orthorhombic La$_{3}$LuSe$_{6}$ (No. 58); r2SCAN+rVV10; E$_{f}$: -2.3 eV/atom
trigonal PdCu$_{2}$H$_{2}$ (No. 164); r²SCAN; E$_{f}$: 0.1 eV/atom